Calculations on the etch step F2(g) → F (on a further Si and a further Si) + F (on the site's neighbour Si), with the surface's Si-Si parted (the first reaction of F2 near the Si-Si back bond of (*Si)2(*SiH)SiH; biaxially strained by +2%) on Si(100)-(2×1):H with one H per dimer atom (computational cell spanning 1.23 nm² in the surface plane) with r²SCAN+rVV10 yield a ZPE correction to ΔE_rxn (product relative to separated reactants) of 0.04 eV.